Calculated properties

r2SCAN+rVV10 run on RhMn2NiSe8 (C2/m) (remark: not the ground state) finished: mean Ni–neighbor distance (6 nearest neighbors) = 2.400 Å, mean Mn–neighbor distance (6 nearest neighbors) = 2.476 Å
DFT-HSE06 run on TiRuIr2O8 (Imm2) finished: DOS near E_F (about ±0.4 eV) = 0.253 states/eV per atom, mixing enthalpy with respect to I41md RuIrO4 and I41md TiIrO4 = 17.36 meV/atom
DFT-r2SCAN run on V3Ni4Si4 (Immm), neutral Ni vacancy (Vac_Ni), 33-atom supercell, referenced to the pure elements (remark: doubtful: it includes the strain energy of another functional's geometry) finished: ΔE_f = 1.40 eV
EV93 run on V14MoIr (P4/mmm) finished: DOS near E_F (about ±0.4 eV) = 1.335 states/eV per atom
DFT-PBEsol run on InGa (Cmmm) finished: DOS near E_F (about ±0.4 eV) = 0.421 states/eV per atom, enthalpy of mixing ΔH_mix with respect to pure I4/mmm indium and I4/mmm gallium = 37.72 meV/atom
TASK run on Sc2CrH6 (Fm-3m), neutral H vacancy (V_H), periodic cell with 36 atoms finished: net spin magnetization integrated over the cell = 1 μB, maximum site-projected spin moment = 0.264 μB
DFT-PBEsol run on PdAuAl4 (P4/mmm) finished: formation enthalpy = -0.54 eV atom⁻¹
DFT-r2SCAN run on SrNiGeN (P4/nmm), (100) surface, 3.8 Å film finished: E_vac − E_F = 2.68 eV
DFT-r2SCAN run on Rh6CuAl5(010) (Cmmm), 18.8-Å-thick slab finished: DOS near E_F (about ±0.2 eV) = 0.350 states/eV per atom
DFT-PBEsol run on KCuH2 (I-42d), neutral H vacancy, 32-atom cell finished: net spin magnetization integrated over the cell = 0.926 μB, maximum site-projected spin moment = 0.062 μB
DFT-r2SCAN run on Ir8SnP23 (Pm) finished: length of lattice vector a = 8.066 Å, unit-cell edge length b = 8.155 Å, c-axis length = 8.070 Å
DFT-HSE06 run on Sc2Rh6B (Fm-3m), (111) surface, 9.1 Å film finished: DOS near E_F (about ±0.2 eV) = 0.551 states/eV per atom